Calculated properties

diamond cubic Si (Fd-3m), N on Si's site next to interstitial O, charge -1, C1 symmetry, local vibrational mode: the highest of 4, an asymmetric Si-O-Si stretch by HSE06 at r2SCAN's lattice → harmonic mode frequency ω (64-site supercell, Brillouin zone sampled at one point) 1098 cm⁻¹
amorphous SiO2 surface model (OH coverage = 4.1 nm⁻²), band of the rock of CH3 bonded to Si (the 2nd highest in wavenumber of 3 such; one mode per cell) at the reacting site after the step O-H* + SiMe3(NMe2) → O-SiMe2(NMe2)* + CH4, 1.5 nm² cell by r2SCAN+rVV10 (remark: such values missed their lab check in r2SCAN+rVV10; one small patch, and a learned potential made the glass; noisy force constants; the product may have lower forms) → ω_harm 753 cm⁻¹, harmonic wavenumber ν̃ of the deuterated analogue (D instead of H) 582 cm⁻¹